Simulation summary

[LDA (VWN)] manganese ditelluride (MnTe2) (space group P-3m1), lattice parameters set to VTe2 values: calculated energy gap = 0.0 eV
[r2SCAN+rVV10] HfSnS4 (space group Cmmm): density of electronic states g(E) within roughly 0.2 eV on either side of the Fermi level = 0.042 states/eV per atom
[SevenNet-0 (machine-learned potential)] Cs3SO4H (space group P-43m), lattice parameters set to Cs3SO4F values: lowest optical phonon frequency at Γ (imaginary shown as negative) = -40.82 cm⁻¹
[optPBE-vdW] tungsten hemicarbide (W2C) (space group P-31m): density of electronic states g(E) within roughly 0.2 eV on either side of the Fermi level = 0.602 states/eV per atom